Simulation summary

Sc5O2 in C2/m | r2SCAN meta-GGA | calculated band gap 0.00 eV
bismuth(0001)/lanthanum indate (100) | r2SCAN+rVV10 with HSE06 band edges | electron barrier 1.69 eV
magnesium bromide/platinum dioxide bilayer | r2SCAN+rVV10 with HSE06 band edges (remark: this method failed a lab check: barrier for holes) | hole barrier from the lower sheet into the upper -0.187 eV
I4/mmm Ba2HfS4(001) covered by Fm-3m titanium nitride (100) | r2SCAN+rVV10 | shortest distance across 2.77 Å | interface dipole -0.198 eV
Fm-3m sodium selenide (110) with a P-4m2 AlInP2(100) [zincblende (110)] overlayer | r2SCAN+rVV10 with HSE06 band edges | valence offset (film less substrate) 1.23 eV | conduction offset (film less substrate) 0.472 eV
Sr on InAs(110) | r2SCAN meta-GGA | interface energy -2.77 J/m²
Zn0.4375Cd0.5625Se/Zn0.125Cd0.25Mg0.625S0.875Se0.125 on InP(001) | HSE06+SOC | electron barrier from the first layer into the second 0.696 eV | hole barrier from the first layer into the second 0.815 eV | calculated first layer's gap 1.68 eV | calculated second layer's gap 3.20 eV
P63/mmc Zr3Al3C5(0001) covered by Fm-3m triiron silicide (111) | r2SCAN+rVV10 | work of separation 3.23 J/m² | shortest distance across 2.34 Å | contact potential 1.07 eV
P63/mmc molybdenum diselenide (0001) with a Fm-3m barium fluoride (111) overlayer | r2SCAN+rVV10 with HSE06 band edges | valence offset (film less substrate) -3.57 eV | conduction offset (film less substrate) 3.86 eV
AlGaN (Al content 37.5%)/AlGaN (Al content 18.75%) heterostructure on a (0001) GaN substrate | HSE06+SOC | electron barrier from the first layer into the second -0.220 eV | calculated first layer's gap 3.88 eV | calculated second layer's gap 3.57 eV
P63/mmc molybdenum diselenide (0001) covered by Fm-3m yttrium nitride (100) | r2SCAN+rVV10 | work of separation 0.562 J/m² | shortest distance across 3.18 Å | interface dipole -1.01 eV
P63mc GaN(11-20) on R-3 ZnSnF6(01-12) | r2SCAN+rVV10 | work of separation 1.60 J/m² | shortest distance across 1.88 Å | interface dipole -2.87 eV
Fd-3m silicon(100) covered by P63/mmc molybdenum disulfide (0001) | r2SCAN+rVV10 | work of separation 0.656 J/m² | shortest distance across 2.33 Å | interface dipole 0.390 eV
Pcca BiGaO3(001) on P63mc ZnO(11-20) | r2SCAN+rVV10 | work of separation 1.48 J/m² | shortest distance across 1.91 Å | interface dipole 0.351 eV
Fd-3m germanium(110) covered by I-42d zinc germanium phosphide (101) | r2SCAN+rVV10 | work of separation 1.49 J/m² | shortest distance across 2.30 Å | interface dipole -0.103 eV
P63/mmc indium monoselenide (0001) with a Cmc21 disilicon dinitride oxide (110) overlayer | r2SCAN+rVV10 with HSE06 band edges | valence offset (film less substrate) -0.810 eV | conduction offset (film less substrate) 4.72 eV